According to RPBE//r²SCAN+rVV10, a rearranged OH-bearing amorphous InGaZnO4 surface at an adsorbed HF coverage of 1.7 nm⁻² (simulation cell with a 1.16 nm² cross-section parallel to the surface) (remark: a rebuilt layer, which a real surface needn't reach; one patch of a glass that a learned potential made) has a modification-induced vacuum level shift, measured against the potential deep inside the slab of 0.03 eV.

According to DD-RSH-CAM, a Fe_Ge center in ordered Ge0.25Si0.75 [P-4m2] (alloy with an ordered atomic arrangement) (remark: this method missed its lab check on levels) has an E_ZPL (hole capture, initial charge -1) of 0.61 eV, a reorganization energy for hole capture by the q = -1 defect of 0.03 eV, a luminescence band maximum for radiative capture of a hole by the defect with charge -1 of 0.58 eV and a luminescence band width at 300 K for capture of a hole by the defect with charge -1 of 0.09 eV.